Q: What does LDA give for the (001) surface plane of tetragonal Hf2CoN2 (I4/mmm) (5.8 Å slab)?
A: The work function φ is 3.28 eV.

Q: What does r²SCAN-L give for the (10-10) surface plane of hexagonal YScPd (P-62m) (18.3 Å slab)?
A: The near-Fermi-level density of states (DOS, window half-width ≈ 0.2 eV) is 1.246 states/eV per atom.

Q: What does HSE06 give for a two-dimensional crystal of orthorhombic Pb3CdSSe3 (Imm2) (2 ML) (remark: doubtful)?
A: The conduction band minimum below the vacuum level is 3.41 eV.

Q: What does LDA give for the (100) surface plane of tetragonal Mg2CdZnO4 (I-42m) (4.7 Å slab)?
A: The ionization energy is 6.20 eV.